| compound | system | functional | remark | shortest bond from adsorbate F to surface Mo [Å] |
|---|---|---|---|---|
| atomic F adsorbed on Mo(110) precovered with 7.1 C per nm² | 1.12 nm² cell | rev-vdW-DF2 | the surface itself rearranges; the layer has a lower arrangement that the search missed; the search may have missed a lower arrangement of the layer; may include a further rebuilding of the surface | 1.86 |